DFT results

Crystal & System & Theory & Remark & Result \\
\hline
a-InZnO (In:Zn = 1:1) & In atom (bonded to 5 O; to 6 O without the defect; 3.88 Å from the defect) at an O vacancy (charge +2; the missing O was bonded to 4 In; nearest metals In at 1.8 Å, In at 2.3 Å, In at 2.7 Å, In at 2.7 Å and In at 3.4 Å) & r²SCAN & such values missed their lab check, which had only other elements; a learned potential made the glass; the structure isn't a minimum in HSE06; includes a lasting rearrangement of the glass & ¹¹⁵In NMR quadrupolar coupling parameter C_Q -118 MHz; asymmetry parameter η of the electric field gradient tensor 0.77 \\
rocksalt TiN & V_N–As_N center, in the lowest-energy configuration along its migration path & PBEsol & a rival form or path lies close; not checked against measurements & relaxation volume 14.2 Å3 \\
N2H4 adsorbed on Mo(110) precovered with 2.9 (CH3)3CN per nm² & 1.75 nm² cell & r2SCAN+rVV10//rev-vdW-DF2 & the same calculation in rev-vdW-DF2 missed its lab check on clean surfaces & adsorption energy (negative values indicate binding) -1.14 eV \\
SiO2/4H-SiC (polar faces) & C atom (bonded to 4 Si at 1.79 to 1.86 Å; 2.7 Å from the defect's centre; 1.6 Å into the 4H-SiC from the interface at the Si face (0001) of 4H-SiC) at interstitial H (charge 0; spin moment 1 μB; 0.6 Å into the amorphous SiO2 from the interface at the Si face (0001) of 4H-SiC) in a stack & r2SCAN ΔSCF on HSE06 geometries & atoms' shifts narrowly missed their lab check; one small model of the interface; the mean of any spin-split line & C 1s CLS vs. the same atom with the defect absent 0.64 eV \\